orthorhombic W3MoS8 (No. 44), uniaxial [100] strain of -0.5% by r2SCAN+D3(BJ) → cell volume per atom 18 Å³ per atom
triclinic C5H16N2O10P2 (No. 2) by HSE06+D3(BJ) → theoretical band gap Eg 5.7 eV
tetragonal PbCdRb2Te4 (No. 121) by DFT-PBEsol (remark: doubtful: two programs disagree under PBEsol) → isotropic Poisson ratio (VRH) 0.344, polycrystalline shear wave velocity 1.013 km/s, θD from elastic constants 103.3 K
Ba4PtAu (C2/m) by BEEF-vdW → theoretical band gap Eg 0.0 eV
rhombohedral NiBa3O4 (No. 167) by DFT-r2SCAN → theoretical band gap Eg 1.0 eV
Ti3ZrBi2P2 (P-3m1), P3m1 order with 4% unlike pairs by DFT-PBEsol (remark: doubtful: a label or description may not fit the structure that was computed) → ΔHf -0.9 eV per atom
Magnéli phase V8O15, uniaxial [010] strain of +1.5% by DFT-PBEsol (remark: doubtful: the smearing may have much effect on the result) → magnetic moment per atom 0.4 Bohr magnetons per atom
orthorhombic triiron boride (Fe3B) (No. 62), under biaxial strain of +2% in the (010) plane, other dimensions fixed by DFT-HSE06 → theoretical band gap Eg 0.0 eV